Within RPA@r²SCAN, Mg2HfO4 (C2/m) is found to have a formation enthalpy of -3.28 eV per atom.
Ta₅Mo₃ (Im3̄m, cubic) was studied in hybrid DFT (HSE06) (remark: doubtful: it includes the strain energy of another functional's geometry), where its formation enthalpy equals -0.12 eV per atom.
HgSnSeTe (P3m1, trigonal) was studied in MS-PBEl (remark: doubtful: it includes the strain energy of another functional's geometry), where its formation enthalpy equals -0.12 eV per atom.
NaScAs2O7 (C2) was studied in SevenNet-l3i5 (machine-learned potential), where its formation enthalpy equals -1.92 eV per atom.
Within DFT-PBEsol, TaNb₂N₃ (R32, rhombohedral) is found to have a formation enthalpy of -1.37 eV per atom.
Within DFT-PBEsol, Ti₅TaAl₂C₄ (P3m1, trigonal) is found to have a formation enthalpy of -0.82 eV per atom.
ZrAuGa (P6̄m2, hexagonal) was studied in rev-vdW-DF2, where its formation enthalpy equals -0.63 eV per atom.
Within hybrid DFT (HSE06), Zn₂Ga₂Sn₂Bi₅Sb (C2, monoclinic) is found to have a formation enthalpy of 0.00 eV per atom.